According to r2SCAN+D3(BJ)-ATM, CuAlS$_{2}$ [P6$_{3}$/mmc] (+2.4% uniaxial strain along [11-20]) has a theoretical smallest direct gap of 1.929 eV. In experiments on unstrained CuAlS2 (chalcopyrite, I-42d), the band gap is 3.5 eV (direct).
According to DD-r2SCANH, TlHGeF$_{6}$ [P1] has a theoretical smallest direct gap of 9.046 eV.
At the LAK level, SrPbTi$_{2}$SnO$_{8}$ [Cm] shows a theoretical smallest direct gap of 2.792 eV.
At the HSE06 level, anticotunnite Li$_{2}$O (-0.8% uniaxial strain along [100]) shows a theoretical smallest direct gap of 7.551 eV, an energy relative to the unstrained cell of 0.411 meV/atom and a uniaxial stress, positive in tension of -1.588 GPa.
According to evGW@r2SCAN, BeZnTe$_{2}$ [Pmn2$_{1}$] has a theoretical smallest direct gap of 2.837 eV.
At the r2SCAN+D3(BJ)-ATM level, Bi$_{2}$ScO$_{4}$F [C2/m] shows a theoretical smallest direct gap of 3.214 eV.
According to HSE06, YInS2 [R-3m] has a theoretical smallest direct gap of 2.777 eV and a hole mass (harmonic mean over directions) of 0.298 m_e.
At the r2SCAN level, CsTl$_{2}$NbSe$_{4}$ [I$\bar{4}$2m] shows a theoretical smallest direct gap of 2.413 eV.
According to evGW@r2SCAN, Rb$_{3}$AuC$_{4}$N$_{4}$ [R3c] has a theoretical smallest direct gap of 7.574 eV.
At the r2SCAN level, AlB$_{2}$P$_{2}$As [I$\bar{4}$m2] (+3% biaxial strain in the (100) plane) shows a theoretical smallest direct gap of 0.815 eV.
According to PBEsol, Si$_{2}$ZrTiO$_{8}$ [Imm2] has a theoretical smallest direct gap of 1.818 eV.
According to HSE06, BaP$_{4}$ [P2$_{1}$/c] has a theoretical smallest direct gap of 0.989 eV.
According to PBEsol+D3, InAl$_{4}$SbAs$_{4}$ [Imm2] (+1.5% biaxial strain in the (001) plane) has a theoretical smallest direct gap of 0.886 eV.
According to HSE06, ordered AlP$_{0.6}$Sb$_{0.4}$ [R3m] has a theoretical smallest direct gap of 1.317 eV.
According to PBEsol, HfZr$_{2}$PbO$_{8}$ [I$\bar{4}$2m] (at 5 GPa) has a theoretical smallest direct gap of 2.260 eV.
According to HSE06, MgCu$_{2}$GeSeTe$_{3}$ [Cm] (on the lattice of MgCu2SiSeTe3) has a theoretical smallest direct gap of 1.093 eV.
According to MN15, Al$_{6}$PAs$_{3}$Sb$_{2}$ [P$\bar{4}$m2] has a theoretical smallest direct gap of 2.758 eV.
According to B1WC, MgSO$_{4}$ [I$\bar{4}$] has a theoretical smallest direct gap of 7.442 eV.
At the DD-PBE0 level, AgGaSe$_{2}$ [P4$_{2}$/m] shows a theoretical smallest direct gap of 3.901 eV. In the lab, AgGaSe2 (I-42d) shows a band gap of 1.8 eV.
At the PBEsol level, Pd3PtAg2S6 [P-3m1] (at 4 GPa) shows a theoretical smallest direct gap of 0.257 eV.
At the GLLB-SC level, wurtzite BeS (+2% biaxial strain in the (0001) plane) shows a theoretical smallest direct gap of 6.947 eV.
According to LDA, AlGa$_{3}$P$_{2}$As$_{2}$ [P3m1] (at 4 GPa) has a theoretical smallest direct gap of 0.890 eV.
According to HSE06, CuHg$_{2}$BS$_{4}$ [I$\bar{4}$] (+1.5% uniaxial strain along [100], other dimensions held) has a theoretical smallest direct gap of 1.237 eV, an energy relative to the unstrained cell of 1.524 meV/atom and a uniaxial stress, positive in tension of 1.667 GPa.
At the MGGAC level, CoAsO$_{4}$ [C2/m] shows a theoretical smallest direct gap of 2.801 eV.